Simulation summary

Formula  Symmetry  System  Method  Remark  Result
MnVP₂  No. 164  in the unit cell of MnVAs₂  GGA-PBEsol  -  mean density of states in a window of roughly ±0.2 eV centred on E_F 0.796 states/eV per atom; average electron speed at the Fermi level 2.763 10⁵ m/s; spin polarization around the Fermi energy -15.34 %; largest on-site spin moment 2.629 μ_B
ordered In₀.₅Ga₀.₅N  No. 115  -  PET-MAD-S 1.6 (machine-learned potential)  without LO-TO splitting  highest phonon wavenumber at q = 0 (without LO–TO splitting) 626 cm-1